MnFe4O7 (C2/c) was studied in PBE+U, where its a equals 13.38 Å, its lattice parameter b equals 9.363 Å, its c lattice constant equals 5.553 Å and its β angle of the conventional unit cell equals 108.1 degrees. Within r²SCAN+D3(BJ), Cd2ZnCl6 (P-3m1) (+3% uniaxial strain along [11-20]) is found to have a strain energy of 2.258 meV atom⁻¹ and a uniaxial stress (tension positive) of 1.111 GPa.